Calculated properties

Formula  System  Method  Remark  Length of the shortest cell axis [angstrom]  Middle lattice parameter [angstrom]  Longest unit-cell edge [angstrom]  Vf.u. [Å³]  Greatest distance of any atom from its ideal site [angstrom]
α-PbO2-type TiO2 with 1 Zn for Ti and 2 Ta for Ti in 16 formula units  lowest arrangement found, stress-free, space group C2  r2SCAN+rVV10  not checked against measurements; the α-PbO2-type cell's phonons weren't tested  4.567  4.917  5.535  31.07  0.12